## FE-phase HfO2 (Pca21) with [Y] = 6.25% of cation sites, compensating [V_O] = 1.56% of O sites and the dopants filling consecutive cation c-planes one by one, stress-free, Hf30Y2O63 cell
r2SCAN+rVV10 results
remark: not checked against measurements
polycrystalline bulk modulus in the Hill approximation: 221 GPa
VRH shear modulus: 112 GPa

## Si(111), with one H on each top Si atom, reaction Si-H* + GaMe3 → Si-GaMe2* + CH4 (ligand exchange on a hydrogen-ended surface), 1.15 nm² cell
transition-state theory on RPBE//r2SCAN+rVV10 results
remark: not checked against measurements
common logarithm of the reaction rate in s⁻¹ per open site under 1 Torr of reactant gas at 100 °C: -22.0
common logarithm of the reaction rate in s⁻¹ per open site under 1 Torr of reactant gas at 200 °C: -17.3
common logarithm of the reaction rate in s⁻¹ per open site under 1 Torr of reactant gas at 300 °C: -14.2
common logarithm of the reaction rate in s⁻¹ per open site under 1 Torr of reactant gas at 400 °C: -12.0

## freestanding (001)-oriented HfO2 thin film 6 cation layers thick, cut from the ferroelectric orthorhombic Pca2_1 phase, polar axis c, 1×2 cell, with 1 × (OH⁻ added on the positive face and H⁺ added on the negative face) per 52 Å² cell
LDA on r2SCAN+rVV10 geometries results
remark: not checked against measurements; sensitive to the arrangement of H
vacuum-level shift on going from the negatively to the positively polarised face: 0.73 eV

## surface decomposition of CH2C* to CHC* + H* on the Si termination of tetragonal-phase MoSi2(112)
optB88-vdW//rev-vdW-DF2 results
remark: not checked against measurements; the surface itself rearranges
reaction energy with each species adsorbed separately: -0.11 eV

## Nb (Im-3m), in tension along [110], other stresses relaxed
RPBE results
remark: the same calculation in r2SCAN missed its lab check; in r2SCAN an instability sets in before the peak
ideal tensile strength (first maximum of the true stress): 26.2 GPa

## Σ21 (111) twist grain boundary in fcc Al
DFT (r2SCAN) results
minimum Al-Al distance: 2.65 Å

## dissociation of surface-bound cyclo[CH(SiCl2)CHCHCHCH] into cyclo[CH(SiCl)CHCHCHCH]* and Cl* on Mo3Si(110) terminated by Si
harmonic transition-state theory on rev-vdW-DF2 results
remark: this method missed its lab check on barriers
200 °C forward rate constant, log10(k/s⁻¹): 7.5
300 °C forward rate constant, log10(k/s⁻¹): 8.4
400 °C forward rate constant, log10(k/s⁻¹): 9.0
log10 k_b (s⁻¹ per site, unit coverages) at 300 °C: 10.9

## SiClCH2CHCH2(ads) → CH2CHCH2(ads) + SiCl(ads) on PtSi(011) with Si termination, axes b < a < c
harmonic transition-state theory on RPBE//rev-vdW-DF2 results
remark: the barrier may be far too high, as the path may not begin at the reactant's lowest pose
200 °C forward rate constant, log10(k/s⁻¹): 7.8
300 °C forward rate constant, log10(k/s⁻¹): 9.0
400 °C forward rate constant, log10(k/s⁻¹): 9.7
log10 k_b (s⁻¹ per site, unit coverages) at 300 °C: 10.6

## ordered Hf0.5Zr0.5O2 (No. 7), point defect V_Zr, polar orthorhombic phase, Hf and Zr in alternate (001) planes, charge -4, atom: Zr with 7 O at 1.92 to 2.31 Å, 3.7 Å from the defect
r2SCAN ΔSCF results
remark: such values missed their lab check, which had only other elements
Zr 3d core-electron binding energy shift (ΔCEBE) relative to the pristine lattice: -0.85 eV
initial-state component of the zirconium 3d XPS chemical shift, referenced to the defect-free host: -0.86 eV
core-hole screening component of the zirconium 3d XPS chemical shift vs. the defect-free crystal: 0.01 eV

## atomic Cl adsorbed on fluorinated wurtzite ZnO(10-10), with 11.9 F per nm², coverage 0.75 per nm²
HSE06-D3//r2SCAN+rVV10 results
remark: not checked against measurements; the program warned about an electronic state; the gap nearly closes, so it's sensitive to the cell and method; the surface is metastable, as it has a lower form; a bond of the surface opens
adsorption energy (negative if bound): -0.46 eV
E_ads (vs. ½ Cl2): 0.85 eV

## O vacancy near the interface of HfO2 on SiO2 on Si(110), 0.3 Å into the amorphous SiO2 from interface 1, the upper (110) face of Si against SiO2, total charge 0, reaction: Si-Si + H2 → Si-H + H-Si
r2SCAN + transition-state theory with a kT/h prefactor results
remark: one path at one site in one model; not checked against measurements
log10 k_f (k_f in s⁻¹, ZPE-corrected) at 125 °C: -2.2
log10 k_f (k_f in s⁻¹, ZPE-corrected) at 400 °C: 4.2
log10 of the ZPE-corrected reverse rate constant in s⁻¹ at 125 °C: -15.9
log10 of the ZPE-corrected reverse rate constant in s⁻¹ at 400 °C: -3.9

## heavily phosphorus-doped 3C-SiC (F-43m) with 1.56% silicon-site substitution (7.6×10²⁰ cm⁻³), periodic array of neutral dopants, at the undoped r2SCAN lattice, no spin-orbit coupling
TASK on r2SCAN geometries results
remark: not checked against measurements
relative band velocity at E_F (doped/undoped, with the dopant-array band-folding correction): 0.99
spectral weight retained by the unfolded band at E_F: 99 %
relative P weight in the band's Fermi-surface states: 3.1 %
host band weight on the substitution site before doping (at the Fermi surface): 1.1 %

## Ta3N5 (No. 63), point defect Si_N, on the 8f site with 4 Ta neighbours at a mean 2.12 Å
DD-RSH-CAM results
remark: a charge may not be stable; a lower state may be missing; this method missed its lab check
(+/−) level relative to the valence band maximum: 2.19 eV
(+/−) level's depth below the conduction band minimum: 0.11 eV

## Ir(CH2CHCHCH2) adsorbed on Ir(111)
rev-vdW-DF2 results
Bader charge on the adsorbate (net): 0.26 e
adsorption-induced work function change at a coverage of one adsorbate per 1.03 nm²: -1.08 eV
largest harmonic frequency of the adsorbed species: 3114 1/cm

## loss of H⁺ from gas-phase CHF2CF2CHF2⁺ leaving neutral CHF2CF2CF2, parent molecule: 1,1,2,2,3,3-hexafluoropropane
ωB97M-V//ωB97X-D3(BJ) results
remark: not checked against measurements
dissociation energy (T = 0 K): 6.36 eV

## Cl⁻ formation from gaseous HfOCl by electron-induced ion-pair dissociation, leaving HfO⁺
ωB97M-V//ωB97X-D3(BJ) results
remark: not checked against measurements
0 K thermochemical threshold energy: 8.57 eV